Calculated properties

compound, system, method, work function [eV]
Rh (metallic rhodium), "thin (0001)-oriented layer, thickness: approx. 13 Å", LDA, 5.5